Computed values

La4ZnTe3 (201) [Cmmm] / r²SCAN+rVV10 / γ_surf: 0.66 J/m2
Mg8Hg3CdS12 (1-34) [P1] / r2SCAN meta-GGA / γ_surf: 0.55 J/m2